According to r²SCAN+rVV10 with HSE06 band edges, Immm CsO(011) on P-3m1 CaMg2Sb2(0001) has a valence offset (film less substrate) of -0.73 eV and a conduction offset (film less substrate) of 1.32 eV.

At the r²SCAN+rVV10 with HSE06 band edges level, F-43m NbRuSb(110) on Fd-3m La2Hf2O7(110) shows a valence offset (film less substrate) of 3.33 eV and a conduction offset (film less substrate) of -1.58 eV.

At the r²SCAN+rVV10 with dielectric-dependent hybrid r²SCAN band edges level, I-42d CuAlS2(110) on P-4m2 Si3Ge(112) [diamond structure (110)] (remark: not checked against measurements) shows a valence offset (film less substrate) of -1.55 eV and a conduction offset (film less substrate) of 1.08 eV.

At the r²SCAN+rVV10 with HSE06 band edges level, the trigonal HfSe2 (0001)/cubic PbSe (111) heterojunction shows a valence offset (film less substrate) of -1.00 eV.

At the r²SCAN+rVV10 with HSE06 band edges level, the monoclinic Cu2SnS3 (010)/cubic SrO (100) heterojunction shows a valence offset (film less substrate) of 1.01 eV and a conduction offset (film less substrate) of -3.16 eV.

According to r²SCAN+rVV10 with HSE06 band edges, F-43m YNiBi(110) on F-43m LiZnP(110) has a valence offset (film less substrate) of 0.81 eV and a conduction offset (film less substrate) of -0.82 eV.

According to r²SCAN+rVV10 with HSE06 band edges, Pm-3m Rb3AuO(110) on F-43m Li2AgSb(110) has a valence offset (film less substrate) of -0.08 eV and a conduction offset (film less substrate) of 0.23 eV.

According to r²SCAN+rVV10 with HSE06 band edges, the monoclinic Ta2O5 (100)/rhombohedral MgCN2 (01-12) heterojunction has a valence offset (film less substrate) of -2.14 eV and a conduction offset (film less substrate) of -2.48 eV.